{"formula": "Ge6SSe4Te", "sg": "No. 1", "case": "neutral Ge-site vacancy (site 4 of 6), 24-atom supercell, referenced to the pure elements", "xc": "DFT-PBEsol", "E_f [eV]": 0.50}
{"formula": "Cu2HgSe2SiTe2", "sg": "No. 42", "case": "neutral Hg antisite on the Si site, 32-atom supercell, referenced to the pure elements", "xc": "r²SCAN+D3(BJ)-ATM", "remark": "doubtful: it includes the strain energy of another functional's geometry", "E_f [eV]": 0.91}
{"formula": "ordered Hf0.625Ti0.375C", "sg": "No. 1", "case": "neutral Ti-site vacancy (site 1 of 3), 48-atom supercell, referenced to the pure elements", "xc": "MACE-MPA-0 (machine-learned potential)", "E_f [eV]": 7.78}
{"formula": "PdSn3Sr", "sg": "No. 107", "case": "neutral Sn antisite on the Pd site, 25-atom supercell, referenced to the pure elements", "xc": "DFT (r2SCAN)", "E_f [eV]": 2.54}
{"formula": "Al2Ga3InP6", "sg": "No. 25", "case": "neutral P-site vacancy (site 6 of 6), 24-atom supercell, referenced to the pure elements", "xc": "rSCAN", "remark": "doubtful: it includes the strain energy of another functional's geometry", "E_f [eV]": 3.92}
{"formula": "As2AuTi6", "sg": "No. 157", "case": "neutral Ti-site vacancy (6-fold site), 27-atom supercell, referenced to the pure elements", "xc": "DFT-PBEsol", "E_f [eV]": 1.50}
{"formula": "GeHf3O8", "sg": "No. 10", "case": "neutral Hf-site vacancy (site 1 of 2), 24-atom supercell, referenced to the pure elements", "xc": "hybrid DFT (HSE06)", "E_f [eV]": 17.57}
{"formula": "SnTe8Ti4", "sg": "No. 166", "case": "neutral Ti-site vacancy (site 2 of 2), 26-atom supercell, referenced to the pure elements", "xc": "DFT (r2SCAN)", "remark": "doubtful", "E_f [eV]": 2.98}